Computed values

Q: What does HSE06 hybrid DFT give for an As vacancy with 2 added F near the interface of Al$_2$O$_3$ on As-terminated GaAs(001) (0.7 Å below the upper Al$_2$O$_3$/As-terminated GaAs(001) interface (interface 1), in the GaAs) (remark: one site in one model; a metastable level; this method missed its lab check)?
A: The E(0/-1) − E$_V$, with E$_V$ of GaAs is 0.67 eV.